First-principles data

formula, symmetry, case, theory, remark, result
platinum dibismuthide, I4/mmm, "(100) surface, 8.5 Å thick film", DFT (PBE), -, density of states N(E) averaged over approximately E_F ± 0.2 eV 0.480 states/eV per atom
In2Al3As3P2, Imm2, -, r2SCAN meta-GGA, doubtful: it includes the strain energy of another functional's geometry, ΔE_mix vs. Imm2 In₂Al₃P₅ and Imm2 In₂Al₃As₅ 3.319 meV atom⁻¹
In₂ClBr, Amm2, "two-dimensional crystal, 2 monolayers", vdW-DF-cx, doubtful, electron affinity (EA) 2.93 eV
HfS2, -, sheet, DFT (PBEsol), -, average two-dimensional elastic modulus E_2D 81.64 N/m